{"formula": "CaGa", "sg": "Cmcm", "case": "r2SCAN structure, axes a < c < b", "xc": "PBEsol + Boltzmann transport with a constant mean free path", "remark": "not checked against measurements; the lattice has imaginary phonons at 295 K in one or more functionals", "orbital MR (B ⊥ I, Bλ = 100 T nm, three-axis average) [%]": 1.0, "orbital MR (B ⊥ I, Bλ = 1000 T nm, three-axis average) [%]": 28, "orbital Δρ/ρ (B ∥ I, three-axis average, Bℓ = 100 T nm) [%]": 0.29, "orbital Δρ/ρ (B ∥ I, three-axis average, Bℓ = 1000 T nm) [%]": 5.9}
{"formula": "Heusler Ni₂VGa", "case": "r2SCAN structure", "xc": "LAK + Boltzmann transport with a constant mean free path", "remark": "not checked against measurements; the lattice has imaginary phonons at 295 K in one or more functionals", "orbital MR (B ⊥ I, Bλ = 100 T nm, three-axis average) [%]": 0.48, "orbital MR (B ⊥ I, Bλ = 1000 T nm, three-axis average) [%]": 30, "orbital Δρ/ρ (B ∥ I, three-axis average, Bℓ = 100 T nm) [%]": 0.17, "orbital Δρ/ρ (B ∥ I, three-axis average, Bℓ = 1000 T nm) [%]": 3.3}
{"formula": "AlB2-type ScB₂", "case": "r2SCAN structure", "xc": "LAK + Boltzmann transport with a constant mean free path", "remark": "not checked against measurements", "orbital MR (B ⊥ I, Bλ = 100 T nm, three-axis average) [%]": 0.33, "orbital MR (B ⊥ I, Bλ = 1000 T nm, three-axis average) [%]": 17, "orbital Δρ/ρ (B ∥ I, three-axis average, Bℓ = 100 T nm) [%]": 0.10, "orbital Δρ/ρ (B ∥ I, three-axis average, Bℓ = 1000 T nm) [%]": 6.4}
{"formula": "Y₃Pd₂", "sg": "R3̄", "case": "r2SCAN structure", "xc": "r2SCAN + Boltzmann transport with a constant mean free path", "remark": "not checked against measurements; a lower, magnetic state may exist", "orbital MR (B ⊥ I, Bλ = 100 T nm, three-axis average) [%]": 5.1, "orbital MR (B ⊥ I, Bλ = 1000 T nm, three-axis average) [%]": 110, "orbital Δρ/ρ (B ∥ I, three-axis average, Bℓ = 100 T nm) [%]": 3.1, "orbital Δρ/ρ (B ∥ I, three-axis average, Bℓ = 1000 T nm) [%]": 49}